* InLaAs₂ [P3m1, trigonal]: r2SCAN+rVV10 formation energy -0.9 eV/atom
* BaSr3Fe2Ti2O12 [P4/mmm]: r2SCAN+U formation energy -2.8 eV/atom
* Ti₅ScC₄N₂ [Pmmm, orthorhombic]: DFT-r2SCAN formation energy -1.3 eV/atom
* manganese disilicide [Cmce, orthorhombic]: DFT-r2SCAN formation energy -0.2 eV/atom
* ordered HgIn₁.₅Al₀.₅SnP₄ [P4̄, tetragonal]: r2SCAN+rVV10 formation energy -0.2 eV/atom
* GaHg₂NaSe₄ [I4̄, tetragonal]: DFT-HSE06 formation energy -0.6 eV/atom
* Al₄SiO₈ [P2₁/c, monoclinic]: DFT-r2SCAN formation energy -3.1 eV/atom
* Ca2Pd3O8 [R-3m]: DFT-r2SCAN formation energy -1.4 eV/atom
* mercuric fluoride [P4₂/mnm, tetragonal]: r2SCAN+rVV10 formation energy -1.6 eV/atom [experimental value: HgF2 (Fm-3m): formation enthalpy -405 kJ/mol (298 K)]
* GaV₂Ti₂C₃ [P6₃/mmc, hexagonal]: DFT-r2SCAN formation energy -0.8 eV/atom
* Tl₂Ta₇C₆ [P3̄m1, trigonal]: DFT-r2SCAN formation energy -0.5 eV/atom
* CuTi₁₂B₆C₆ [P1̄, triclinic], without spin polarization: DFT-r2SCAN formation energy -0.8 eV/atom
* AgTi3S6 [P-31m]: DFT-r2SCAN formation energy -1.4 eV/atom
* Sc₂MnO₄ [Cmcm, orthorhombic]: r2SCAN+U formation energy -3.3 eV/atom
* WLu₆O₁₂ [R3̄, rhombohedral]: DFT-r2SCAN formation energy -3.6 eV/atom
* MnUO4 [Imma]: r2SCAN+U formation energy -2.9 eV/atom